First-principles data

When the H(i)-H(i) complex in monoclinic HfO2 (total spin moment of 1 μB in the -1 charge state and 0 μB in the -2 charge state, with a metastable structure in the -2 charge state) is calculated with hybrid DFT (HSE06) (remark: one charge is never the lowest (negative U); the pair isn't bound at some charges; the host also self-traps holes; such energies were too low in their lab check), the vertical emission energy for radiative hole capture at charge state -2 is 1.30 eV.